Relaxed structures from a DFT study of the step O-H* + O-Hf(OH)3* → (O)2Hf(OH)2* + H2O (earlier: HfCl4 binds at O-H and loses Cl as HCl, then H2O replaces the grafted group's Cl with OH, releasing HCl (three times)) on amorphous SiO2 with 4.1 OH per nm²

They can include metastable forms, forms that only their symmetry keeps from distorting, and reference structures, such as a clean host or a free molecule. Many lattices were held, and may come from another functional. Learned potentials proposed many of the starting structures, and made any amorphous part.

A slab (14 H, 1 Hf, 63 O and 29 Si atoms), relaxed in r2SCAN+rVV10 with the first 34 atoms held:
107
Lattice="12.0481 0 0 -0.1842 12.0409 0 0 0 24" pbc="T T F"
H 6.495 8.504 4.75
H 5.891 4.253 4.939
H 1.397 2.37 4.971
H 11.44 11.547 4.986
O 0.269 11.59 5.368
O 0.771 2.226 5.683
O 8.161 3.645 5.842
H 10.634 4.226 5.962
Si 6.606 3.958 6.186
Si 6.571 8.685 6.199
Si 0.771 0.764 6.404
O 7.192 10.182 6.494
H 2.94 4.14 6.634
Si 9.444 3.98 6.777
O 7.549 7.546 6.842
O 5.076 8.57 6.836
O 5.941 2.668 6.898
O 2.237 0.405 6.96
O 6.488 5.182 7.231
O 9.145 0.083 7.454
O 11.695 0.874 7.534
O 9.067 5.368 7.56
O 3.884 10.753 7.625
O 9.703 2.679 7.701
Si 7.654 6.183 7.718
Si 7.948 10.878 7.75
Si 3.326 0.06 8.096
Si 10.2 1.178 8.051
Si 4.285 9.267 8.062
O 8.806 9.659 8.397
O 2.968 8.441 8.585
O 6.863 11.426 8.851
O 5.329 9.28 9.312
O 2.308 11.819 9.435
Si 3.003 4.289 8.08
O 2.984 5.885 8.207
O 4.476 1.166 8.415
Si 5.365 2.523 8.431
O 4.38 3.755 8.738
O 1.802 3.563 8.898
O 7.304 6.445 9.272
Si 2.847 7.016 9.323
O 6.501 2.644 9.617
O 10.315 1.076 9.654
O 1.412 6.79 10.042
Si 9.224 9.489 9.957
O 10.719 9.985 10.223
O 11.727 3.236 10.309
O 4.15 7.013 10.307
Si 1.298 3.289 10.419
O 9.031 3.169 10.53
O 9.008 7.978 10.458
Si 7.101 11.467 10.457
Si 10.439 2.339 10.672
Si 7.649 7.124 10.684
Si 4.949 8.399 10.656
O 7.889 0.857 10.846
Si 7.599 2.437 10.806
O 8.225 10.39 10.849
Si 2.018 0.268 10.899
O 1.96 1.901 10.978
O 0.34 11.774 11.125
O 6.404 8.019 11.243
O 1.697 4.555 11.377
Si 1.171 6.099 11.5
O 5.858 11.21 11.459
O 3.926 9.224 11.587
Si 11.465 10.533 11.55
O 7.944 6.061 11.856
O 2.765 11.598 12.027
O 11.701 6.127 12.076
O 0.268 9.268 12.071
O 10.674 1.79 12.161
O 7.243 2.772 12.379
O 1.968 7.125 12.49
O 10.408 11.153 12.636
Si 3.341 10.235 12.712
Si 1.156 8.402 13.128
Si 5.943 11.196 13.109
Si 10.346 0.62 13.226
Si 8.224 6.41 13.422
H 8.033 10.455 13.403
H 7.798 4.263 13.47
O 6.225 0.671 13.619
O 8.78 0.802 13.594
Si 11.234 6.468 13.625
O 9.704 7.012 13.605
O 2.26 9.461 13.646
O 7.129 10.204 13.633
Si 7.437 1.728 13.678
O 4.566 10.609 13.683
H 7.112 8.322 13.967
O 8.102 4.927 14.12
O 7.13 7.36 14.123
O 0.109 7.724 14.16
O 11.319 0.754 14.507
O 11.4 5.139 14.497
H 11.472 1.63 14.87
O 7.403 2.58 15.007
H 10.774 4.961 15.249
H 6.373 6.306 15.815
Hf 7.758 4.079 16.273
O 9.688 4.603 16.417
O 6.52 5.555 16.398
H 10.135 4.562 17.267
O 7.531 3.225 17.974
H 7.103 3.045 18.806

A slab (14 H, 1 Hf, 63 O and 29 Si atoms), relaxed in rev-vdW-DF2 with the first 34 atoms held:
107
Lattice="12.0481 0 0 -0.1842 12.0409 0 0 0 24" pbc="T T F"
H 6.495 8.504 4.75
H 5.891 4.253 4.939
H 1.397 2.37 4.971
H 11.44 11.547 4.986
O 0.269 11.59 5.368
O 0.771 2.226 5.683
O 8.161 3.645 5.842
H 10.634 4.226 5.962
Si 6.606 3.958 6.186
Si 6.571 8.685 6.199
Si 0.771 0.764 6.404
O 7.192 10.182 6.494
H 2.94 4.14 6.634
Si 9.444 3.98 6.777
O 7.549 7.546 6.842
O 5.076 8.57 6.836
O 5.941 2.668 6.898
O 2.237 0.405 6.96
O 6.488 5.182 7.231
O 9.145 0.083 7.454
O 11.695 0.874 7.534
O 9.067 5.368 7.56
O 3.884 10.753 7.625
O 9.703 2.679 7.701
Si 7.654 6.183 7.718
Si 7.948 10.878 7.75
Si 3.326 0.06 8.096
Si 10.2 1.178 8.051
Si 4.285 9.267 8.062
O 8.806 9.659 8.397
O 2.968 8.441 8.585
O 6.863 11.426 8.851
O 5.329 9.28 9.312
O 2.308 11.819 9.435
Si 2.986 4.285 8.083
O 2.914 5.891 8.201
O 4.481 1.17 8.435
Si 5.367 2.538 8.449
O 4.384 3.787 8.758
O 1.79 3.523 8.897
O 7.294 6.429 9.287
Si 2.824 7.017 9.342
O 10.314 1.072 9.67
O 6.499 2.665 9.651
Si 9.241 9.478 9.962
O 1.387 6.819 10.093
O 10.748 9.98 10.228
O 11.728 3.253 10.339
O 4.156 6.983 10.309
Si 1.311 3.282 10.444
O 9.038 7.953 10.466
Si 7.102 11.461 10.472
O 9.031 3.191 10.567
Si 10.44 2.34 10.702
Si 7.66 7.109 10.705
Si 4.948 8.386 10.665
Si 2.044 0.259 10.926
O 7.888 0.858 10.891
Si 7.594 2.451 10.854
O 8.238 10.381 10.869
O 1.988 1.9 11.021
O 0.358 11.763 11.178
O 6.413 8.023 11.268
O 1.732 4.553 11.402
O 5.855 11.186 11.485
Si 1.174 6.095 11.555
O 3.9 9.195 11.605
Si 11.472 10.511 11.59
O 7.948 6.045 11.894
O 11.697 6.098 12.147
O 0.258 9.226 12.117
O 2.812 11.604 12.061
O 10.689 1.787 12.201
O 7.244 2.788 12.444
O 1.988 7.104 12.567
O 10.4 11.13 12.683
Si 3.355 10.217 12.754
Si 5.97 11.17 13.147
Si 1.157 8.386 13.204
Si 10.365 0.613 13.28
H 8.091 10.435 13.42
H 7.768 4.252 13.516
Si 8.204 6.414 13.476
O 6.219 0.657 13.664
O 8.794 0.803 13.67
Si 7.436 1.727 13.75
Si 11.226 6.445 13.708
O 9.694 7.02 13.677
O 2.257 9.472 13.713
O 7.18 10.185 13.67
O 4.6 10.55 13.735
H 7.109 8.353 14.015
O 8.063 4.923 14.182
O 7.098 7.377 14.167
O 0.114 7.706 14.256
O 11.367 0.736 14.556
O 11.376 5.103 14.585
H 11.534 1.623 14.915
O 7.378 2.57 15.096
H 10.739 4.943 15.349
H 6.334 6.332 15.862
Hf 7.71 4.091 16.358
O 9.647 4.628 16.517
O 6.469 5.577 16.463
H 10.091 4.601 17.381
O 7.461 3.249 18.072
H 7.003 3.101 18.907

A slab (14 H, 1 Hf, 63 O and 29 Si atoms), relaxed in PBEsol with the first 34 atoms held:
107
Lattice="12.0481 0 0 -0.1842 12.0409 0 0 0 24" pbc="T T F"
H 6.495 8.504 4.75
H 5.891 4.253 4.939
H 1.397 2.37 4.971
H 11.44 11.547 4.986
O 0.269 11.59 5.368
O 0.771 2.226 5.683
O 8.161 3.645 5.842
H 10.634 4.226 5.962
Si 6.606 3.958 6.186
Si 6.571 8.685 6.199
Si 0.771 0.764 6.404
O 7.192 10.182 6.494
H 2.94 4.14 6.634
Si 9.444 3.98 6.777
O 7.549 7.546 6.842
O 5.076 8.57 6.836
O 5.941 2.668 6.898
O 2.237 0.405 6.96
O 6.488 5.182 7.231
O 9.145 0.083 7.454
O 11.695 0.874 7.534
O 9.067 5.368 7.56
O 3.884 10.753 7.625
O 9.703 2.679 7.701
Si 7.654 6.183 7.718
Si 7.948 10.878 7.75
Si 3.326 0.06 8.096
Si 10.2 1.178 8.051
Si 4.285 9.267 8.062
O 8.806 9.659 8.397
O 2.968 8.441 8.585
O 6.863 11.426 8.851
O 5.329 9.28 9.312
O 2.308 11.819 9.435
Si 2.991 4.286 8.092
O 2.936 5.892 8.205
O 4.479 1.17 8.418
Si 5.367 2.534 8.443
O 4.386 3.779 8.759
O 1.793 3.542 8.912
O 7.3 6.431 9.282
Si 2.834 7.017 9.344
O 6.495 2.649 9.646
O 10.317 1.066 9.664
Si 9.234 9.483 9.962
O 1.399 6.804 10.089
O 10.74 9.976 10.234
O 11.727 3.243 10.343
O 4.155 6.991 10.316
Si 1.306 3.284 10.449
O 9.031 3.177 10.549
O 9.032 7.96 10.455
Si 7.1 11.454 10.47
Si 10.437 2.33 10.694
Si 7.658 7.119 10.696
Si 4.947 8.392 10.661
Si 7.598 2.438 10.839
Si 2.033 0.259 10.918
O 7.885 0.849 10.887
O 8.234 10.379 10.872
O 1.978 1.897 11.015
O 0.349 11.763 11.161
O 6.409 8.019 11.26
O 1.725 4.548 11.412
O 5.855 11.182 11.481
Si 1.185 6.094 11.555
O 3.914 9.203 11.608
Si 11.47 10.514 11.585
O 7.957 6.057 11.879
O 2.794 11.6 12.05
O 0.264 9.236 12.11
O 10.674 1.78 12.192
O 11.715 6.099 12.153
O 7.255 2.789 12.425
O 1.999 7.112 12.554
Si 3.35 10.224 12.743
O 10.406 11.129 12.681
Si 5.958 11.177 13.139
Si 1.163 8.389 13.185
Si 10.357 0.608 13.269
H 7.777 4.246 13.477
Si 8.226 6.415 13.456
H 8.062 10.47 13.476
O 6.219 0.664 13.648
O 8.785 0.786 13.656
Si 7.439 1.726 13.725
Si 11.248 6.451 13.711
O 9.714 7.013 13.662
O 2.262 9.47 13.7
O 7.15 10.182 13.679
O 4.581 10.58 13.73
H 7.131 8.359 14.001
O 8.078 4.919 14.144
O 7.131 7.38 14.157
O 0.126 7.719 14.245
O 11.344 0.74 14.55
O 11.4 5.133 14.613
H 11.494 1.63 14.909
O 7.385 2.582 15.061
H 10.728 4.955 15.357
H 6.45 6.371 15.77
Hf 7.736 4.111 16.298
O 6.545 5.626 16.396
O 9.676 4.607 16.454
H 10.107 4.583 17.324
O 7.476 3.305 18.016
H 7.041 3.167 18.865

A slab (12 H, 1 Hf, 62 O and 29 Si atoms), relaxed in r2SCAN+rVV10 with the first 34 atoms held:
104
Lattice="12.0481 0 0 -0.1842 12.0409 0 0 0 23" pbc="T T F"
H 6.495 8.504 4.75
H 5.891 4.253 4.939
H 1.397 2.37 4.971
H 11.44 11.547 4.986
O 0.269 11.59 5.368
O 0.771 2.226 5.683
O 8.161 3.645 5.842
H 10.634 4.226 5.962
Si 6.606 3.958 6.186
Si 6.571 8.685 6.199
Si 0.771 0.764 6.404
O 7.192 10.182 6.494
H 2.94 4.14 6.634
Si 9.444 3.98 6.777
O 7.549 7.546 6.842
O 5.076 8.57 6.836
O 5.941 2.668 6.898
O 2.237 0.405 6.96
O 6.488 5.182 7.231
O 9.145 0.083 7.454
O 11.695 0.874 7.534
O 9.067 5.368 7.56
O 3.884 10.753 7.625
O 9.703 2.679 7.701
Si 7.654 6.183 7.718
Si 7.948 10.878 7.75
Si 3.326 0.06 8.096
Si 10.2 1.178 8.051
Si 4.285 9.267 8.062
O 8.806 9.659 8.397
O 2.968 8.441 8.585
O 6.863 11.426 8.851
O 5.329 9.28 9.312
O 2.308 11.819 9.435
Si 3.005 4.292 8.088
O 2.985 5.887 8.25
O 4.477 1.167 8.419
Si 5.371 2.524 8.428
O 4.383 3.754 8.738
O 1.808 3.562 8.911
O 7.29 6.418 9.275
Si 2.839 7.03 9.353
O 10.381 1.081 9.647
O 6.529 2.672 9.587
Si 9.223 9.47 9.951
O 1.413 6.793 10.094
O 10.75 9.892 10.178
Si 1.314 3.288 10.435
O 11.746 3.254 10.354
O 4.126 7.059 10.358
O 9.001 7.955 10.432
O 9.094 3.184 10.549
Si 7.143 11.507 10.463
O 8.017 0.887 10.684
Si 10.481 2.316 10.694
Si 7.649 2.445 10.749
Si 7.638 7.118 10.673
Si 4.96 8.428 10.674
O 8.225 10.38 10.845
Si 2.011 0.261 10.893
O 1.951 1.89 10.987
O 0.351 11.714 11.078
O 6.419 8.044 11.223
O 1.729 4.543 11.403
Si 1.195 6.081 11.549
Si 11.523 10.434 11.487
O 5.944 11.438 11.561
O 4.029 9.302 11.652
O 7.903 6.1 11.895
O 0.362 9.196 12.023
O 2.75 11.617 12.034
O 10.741 1.714 12.169
O 11.731 6.079 12.157
O 7.244 2.706 12.308
O 2.016 7.084 12.544
O 10.463 11.015 12.564
Si 3.379 10.301 12.75
Si 1.218 8.384 13.147
Si 10.395 0.468 13.163
Si 5.966 11.399 13.221
O 8.784 0.598 13.35
Si 8.207 6.667 13.396
O 9.702 7.267 13.442
Si 7.669 1.765 13.609
Si 11.157 6.559 13.631
H 7.996 10.629 13.621
O 2.315 9.461 13.659
O 7.086 10.323 13.729
O 4.55 10.825 13.722
O 6.355 0.834 13.871
H 7.076 8.597 13.877
H 7.493 4.626 13.972
O 7.117 7.632 14.035
O 0.144 7.718 14.181
O 8.15 5.265 14.286
O 11.236 0.527 14.516
O 10.925 5.306 14.608
O 8.229 2.729 14.758
H 11.155 1.322 15.097
Hf 9.609 4.052 15.457
O 11.019 2.738 15.907
H 11.94 2.975 16.042
O 9.05 4.76 17.136
H 9.229 4.834 18.07

A slab (12 H, 1 Hf, 62 O and 29 Si atoms), relaxed in rev-vdW-DF2 with the first 34 atoms held:
104
Lattice="12.0481 0 0 -0.1842 12.0409 0 0 0 23" pbc="T T F"
H 6.495 8.504 4.75
H 5.891 4.253 4.939
H 1.397 2.37 4.971
H 11.44 11.547 4.986
O 0.269 11.59 5.368
O 0.771 2.226 5.683
O 8.161 3.645 5.842
H 10.634 4.226 5.962
Si 6.606 3.958 6.186
Si 6.571 8.685 6.199
Si 0.771 0.764 6.404
O 7.192 10.182 6.494
H 2.94 4.14 6.634
Si 9.444 3.98 6.777
O 7.549 7.546 6.842
O 5.076 8.57 6.836
O 5.941 2.668 6.898
O 2.237 0.405 6.96
O 6.488 5.182 7.231
O 9.145 0.083 7.454
O 11.695 0.874 7.534
O 9.067 5.368 7.56
O 3.884 10.753 7.625
O 9.703 2.679 7.701
Si 7.654 6.183 7.718
Si 7.948 10.878 7.75
Si 3.326 0.06 8.096
Si 10.2 1.178 8.051
Si 4.285 9.267 8.062
O 8.806 9.659 8.397
O 2.968 8.441 8.585
O 6.863 11.426 8.851
O 5.329 9.28 9.312
O 2.308 11.819 9.435
Si 2.988 4.29 8.089
O 2.92 5.894 8.239
O 4.483 1.171 8.439
Si 5.372 2.54 8.445
O 4.385 3.786 8.759
O 1.794 3.528 8.908
O 7.279 6.403 9.289
Si 2.816 7.03 9.37
O 6.526 2.697 9.619
O 10.377 1.077 9.662
Si 9.236 9.458 9.958
O 1.387 6.821 10.139
O 10.774 9.888 10.181
O 11.745 3.272 10.379
O 4.13 7.029 10.362
O 9.029 7.928 10.444
Si 1.323 3.285 10.457
Si 7.139 11.5 10.48
O 9.092 3.209 10.579
O 8.01 0.891 10.732
Si 10.478 2.319 10.72
Si 7.646 7.101 10.696
Si 4.958 8.416 10.684
Si 7.642 2.462 10.795
Si 2.032 0.257 10.916
O 8.234 10.368 10.867
O 1.981 1.894 11.028
O 0.358 11.719 11.112
O 6.429 8.05 11.248
O 1.756 4.546 11.428
Si 11.533 10.422 11.517
Si 1.19 6.08 11.599
O 5.932 11.413 11.588
O 4.006 9.274 11.675
O 7.895 6.077 11.934
O 0.37 9.171 12.054
O 2.779 11.62 12.069
O 10.749 1.721 12.207
O 11.715 6.063 12.213
O 7.248 2.731 12.372
O 2.026 7.064 12.617
O 10.465 10.997 12.609
Si 3.384 10.284 12.794
Si 10.416 0.465 13.213
Si 1.215 8.374 13.214
Si 5.98 11.379 13.261
O 8.794 0.591 13.418
Si 8.172 6.656 13.452
O 9.676 7.271 13.512
Si 7.668 1.765 13.675
Si 11.138 6.549 13.699
O 2.31 9.466 13.732
H 8.036 10.631 13.676
O 7.12 10.307 13.775
O 4.568 10.782 13.781
O 6.341 0.828 13.917
H 7.058 8.604 13.936
H 7.47 4.589 14.019
O 7.063 7.623 14.085
O 0.13 7.719 14.259
O 8.116 5.246 14.352
O 11.283 0.528 14.565
O 10.91 5.288 14.687
O 8.213 2.719 14.853
H 11.178 1.319 15.167
Hf 9.59 4.05 15.56
O 10.983 2.71 16.038
H 11.899 2.934 16.269
O 9.025 4.796 17.228
H 9.164 4.904 18.176

A slab (12 H, 1 Hf, 62 O and 29 Si atoms), relaxed in PBEsol with the first 34 atoms held:
104
Lattice="12.0481 0 0 -0.1842 12.0409 0 0 0 23" pbc="T T F"
H 6.495 8.504 4.75
H 5.891 4.253 4.939
H 1.397 2.37 4.971
H 11.44 11.547 4.986
O 0.269 11.59 5.368
O 0.771 2.226 5.683
O 8.161 3.645 5.842
H 10.634 4.226 5.962
Si 6.606 3.958 6.186
Si 6.571 8.685 6.199
Si 0.771 0.764 6.404
O 7.192 10.182 6.494
H 2.94 4.14 6.634
Si 9.444 3.98 6.777
O 7.549 7.546 6.842
O 5.076 8.57 6.836
O 5.941 2.668 6.898
O 2.237 0.405 6.96
O 6.488 5.182 7.231
O 9.145 0.083 7.454
O 11.695 0.874 7.534
O 9.067 5.368 7.56
O 3.884 10.753 7.625
O 9.703 2.679 7.701
Si 7.654 6.183 7.718
Si 7.948 10.878 7.75
Si 3.326 0.06 8.096
Si 10.2 1.178 8.051
Si 4.285 9.267 8.062
O 8.806 9.659 8.397
O 2.968 8.441 8.585
O 6.863 11.426 8.851
O 5.329 9.28 9.312
O 2.308 11.819 9.435
Si 2.993 4.289 8.099
O 2.939 5.893 8.244
O 4.479 1.171 8.42
Si 5.37 2.535 8.438
O 4.388 3.778 8.76
O 1.798 3.543 8.922
O 7.289 6.401 9.287
Si 2.825 7.03 9.37
O 6.522 2.673 9.61
O 10.383 1.074 9.656
Si 9.227 9.464 9.959
O 1.397 6.809 10.132
O 10.761 9.886 10.198
O 11.744 3.265 10.386
O 4.127 7.036 10.368
O 9.022 7.934 10.434
Si 1.319 3.285 10.462
Si 7.14 11.495 10.476
O 9.09 3.199 10.555
O 8.021 0.88 10.724
Si 10.474 2.314 10.711
Si 7.645 7.109 10.69
Si 4.956 8.42 10.679
Si 7.648 2.446 10.774
Si 2.022 0.255 10.909
O 8.224 10.363 10.868
O 1.968 1.889 11.024
O 0.353 11.711 11.103
O 6.421 8.042 11.24
O 1.755 4.541 11.433
Si 11.523 10.427 11.527
Si 1.206 6.08 11.595
O 5.934 11.42 11.583
O 4.019 9.283 11.673
O 7.908 6.097 11.932
O 0.358 9.178 12.067
O 2.768 11.617 12.058
O 10.725 1.719 12.198
O 11.742 6.056 12.222
O 7.251 2.728 12.343
O 2.042 7.075 12.598
O 10.468 11.011 12.619
Si 3.384 10.291 12.781
Si 10.407 0.475 13.215
Si 1.224 8.375 13.2
Si 5.97 11.397 13.251
O 8.782 0.585 13.423
Si 8.207 6.69 13.437
O 9.717 7.279 13.49
Si 7.665 1.773 13.647
Si 11.166 6.552 13.699
O 2.32 9.463 13.716
H 8.009 10.735 13.733
O 7.112 10.341 13.786
O 4.556 10.809 13.768
O 6.334 0.848 13.898
H 7.128 8.673 13.918
H 7.527 4.605 13.971
O 7.13 7.686 14.067
O 8.132 5.283 14.341
O 0.163 7.709 14.26
O 11.258 0.563 14.568
O 10.917 5.304 14.695
O 8.21 2.753 14.803
H 11.143 1.377 15.155
Hf 9.583 4.068 15.526
O 10.976 2.721 15.965
H 11.897 2.969 16.151
O 9.035 4.76 17.209
H 9.192 4.88 18.153
